| crystal | symmetry | theory | remark | energy of mixing from Ta2Ti3Ir and Hf2Ti3Ir in the R-3m structure [meV/atom] |
|---|---|---|---|---|
| IrTi3TaHf | R3m | r2SCAN+rVV10 | doubtful: it includes the strain energy of another functional's geometry | -2.333 |